Calculated properties

| formula | symmetry | system | theory | remark | result |
|---|---|---|---|---|---|
| 6-atom Mn cluster on CH3-terminated Si(111), with one CH3 per top-layer Si atom | - | prior to any reaction with the substrate | r2SCAN+rVV10 | this method missed its lab check; may include a change of the surface itself; rests on an intact structure that is metastable against reacting with the surface; its magnetic state differs between methods; the flat form isn't level | energy of the heaped or upright form less the flat-lying form -1.06 eV |
| PtSSe on HfS2 with the S plane at the interface (S-Pt-Se upward), midway between AbC AcB and AbC BaC stacking | - | site order bottom to top, uppercase = anion, coherently strained layers | r2SCAN+rVV10 | not checked against measurements | energy relative to AbC AcB stacking 19.85 meV per unit cell; interlayer spacing between the facing atomic planes 3.122 Å; electrostatic potential step (vacuum above minus below) 651.6 mV |
| the reaction ZrCpCl3* + H* → ZrCpCl2* + HCl* on Si-terminated ZrSi2(021) (axes c < a < b) | - | - | optB88-vdW//rev-vdW-DF2 | this method puts whole depositions too far uphill | reaction energy (each species adsorbed separately) 1.06 eV |
| 4H-SiC(0001), with one H on each top Si atom | - | reaction Si-H* + InMe3 → Si-InMe2* + CH4 (ligand exchange on a hydrogen-ended surface), 0.98 nm² cell | transition-state theory on r2SCAN+rVV10 | not checked against measurements; on the hexagonally stacked one of this polytype's two terraces | log10 of the rate of crossing the barrier in s⁻¹ (from the gas at 1 Torr, per free site, 100 °C) -17.7; log10 of the rate of crossing the barrier in s⁻¹ (from the gas at 1 Torr, per free site, 200 °C) -14.0; log10 of the rate of crossing the barrier in s⁻¹ (from the gas at 1 Torr, per free site, 300 °C) -11.6; log10 of the rate of crossing the barrier in s⁻¹ (from the gas at 1 Torr, per free site, 400 °C) -9.8; log10 of the rate constant of crossing the barrier in s⁻¹ (from the adsorbed state, 100 °C) -10.0; log10 of the rate constant of crossing the barrier in s⁻¹ (from the adsorbed state, 200 °C) -5.2 |
| the transition state for diffusion of N into the Mo/Si-terminated tetragonal MoSi2(110) surface | - | the most weakly bound atom of an adsorbed layer of 5.6 N atoms/nm² (3 per cell), with the others left on the surface, between its most stable site on the surface and that up to 2.15 Å deep | rev-vdW-DF2 | the saddle leads to a state with another adatom moved | largest displacement of a host atom (in the cell, from all its N atoms together) 1.34 Å; strain energy of the host lattice (in the cell, from all its N atoms together) 2.38 eV |
| amorphous In-Ga-Zn oxide (In:Ga:Zn = 2:1:1) | - | O vacancy with one H 3.2 Å away (charge 0; as H on metal; the missing O was bonded to 2 Ga and 1 Zn; the metals nearest to the vacant site are Ga at 1.8 Å, In at 1.9 Å, Zn at 1.9 Å, Ga at 3.2 Å and Ga at 3.3 Å) | HSE06 | not checked against measurements; a learned potential made the glass | energy relative to the mean of the two neighbouring charge states (positive if this form is never stable) 2.28 eV |
| GaN(0001), with three F for every four top Ga atoms | - | ligand transfer F* + SiCl4 → Cl* + SiFCl3, which hands Cl to a top Ga atom (originally bonded to 3 N and 3 F), 1.40 nm² cell | rev-vdW-DF2//r2SCAN+rVV10 | not checked against measurements; other bonds change too; the polar slab has an unscreened field | reaction energy (from the separated reactants to the separated products) -0.76 eV; reaction energy (from the separated reactants to the adsorbed products, before desorption) -1.41 eV; desorption energy of the gaseous product 0.66 eV |
| β-Si3N4(0001) with 6.0 NH2 and 6.0 NH per nm² | - | band of the symmetric N-H stretch of weakly hydrogen-bonded NH2 bonded to Si (5 modes per cell) at the reacting site after the step N-H* + MoF6 → N-MoF5* + HF, 1.5 nm² cell | r2SCAN+rVV10 | other bonds also changed, which the equation doesn't show; the product may have lower forms | mean length of the stretching bonds 1.012 Å; Cartesian force constant between the bond's two atoms (along the bond) 41.8 eV/Å²; hydrogen-bond length from H to F or N 2.41 Å |
| amorphous In-Ga-Zn oxide (In:Ga:Zn = 1:4:1) | - | O atom (bonded to 1 In, 1 Ga and 2 Zn; 2.88 Å from the defect) at an O vacancy holding one H (charge +1; as H on metal; the missing O was bonded to 1 In, 1 Ga and 1 Zn; nearest metals Ga at 2.1 Å, Zn at 2.1 Å, In at 2.7 Å, Ga at 2.7 Å and Zn at 3.1 Å) | LAK on r2SCAN geometries | such values missed their lab check; a learned potential made the glass | quadrupole coupling C_Q of ¹⁷O 1.55 MHz |
| the reaction Ru(acac)3* + O* → Ru(CH3C(O)CHC(CH2)O)(acac)2* + OH* on Ru(0001) precovered with 5.0 O per nm² | - | 1.59 nm² cell, acac: acetylacetonate | RPBE//rev-vdW-DF2 | - | activation barrier from the separately adsorbed reactants 1.12 eV |
| TaN | #189 | vacancy-mediated migration of Ni, occupying the Ta lattice site, associated with a missing Ta atom | r²SCAN | - | Bader charge of Ni (at the transition state) 0.43 e; magnetic moment of Ni (at the transition state) 0.73 μB; relaxation volume (at the transition state) 2.5 Å³; shortest Ni-N distance (at the transition state) 1.91 Å |
| hydroxylated m-HfO2(-111) (2.3 terminal + 2.3 bridging OH nm⁻²) after 4.6 nm⁻² OH → Cl exchanges | - | one impact of a neutral 25 eV Ar atom, normally incident, aimed 0.71 Å from Cl at height 1.5 Å and 0.86 Å from Hf at depth 0.8 Å, substrate temperature 0 K, depths relative to the highest substrate atom, negative above it | r2SCAN molecular dynamics | one trajectory, not a mean | kinetic energy of the slab (at 1.2 fs) 0.00 eV; kinetic energy of the slab (at 7.1 fs) 0.00 eV; kinetic energy of the slab (at 13 fs) 0.02 eV; kinetic energy of the slab (at 19 fs) 0.55 eV; kinetic energy of the slab (at 24.2 fs) 4.13 eV; kinetic energy of the slab (at 27.2 fs) 8.01 eV |